Simulation summary

r²SCAN predicts that BiTaO4 [P-1] (remark: no self-trapped carrier was found) has a stabilization energy due to electron self-trapping of 0.00 eV.
r²SCAN gives phenacite-type lithium tungsten oxide a stabilization energy due to electron self-trapping of 1.08 eV, a self-trapped electron level depth of 2.42 eV and an energy level below the CBM of an electron self-trapped on W of 2.42 eV.
r²SCAN predicts that Rb$_2$NaVO$_4$ [P2$_1$/m] has a stabilization energy due to electron self-trapping of 0.89 eV, a self-trapped electron level depth of 2.00 eV and an energy level below the CBM of an electron self-trapped on V of 2.00 eV.
r²SCAN gives Al$_2$Mo$_3$O$_{12}$ (aluminium molybdate) [R-3] a stabilization energy due to electron self-trapping of 0.90 eV, a self-trapped electron level depth of 2.06 eV and an energy level below the CBM of an electron self-trapped on Mo of 2.06 eV.
r²SCAN gives Na3TaO4 [P2/c] a stabilization energy due to electron self-trapping of 0.87 eV, a self-trapped electron level depth of 2.25 eV and an energy level below the CBM of an electron self-trapped on Ta of 2.25 eV.
r²SCAN predicts that palmierite-type barium orthovanadate has a stabilization energy due to electron self-trapping of 0.72 eV, a self-trapped electron level depth of 1.74 eV and an energy level below the CBM of an electron self-trapped on V of 1.74 eV.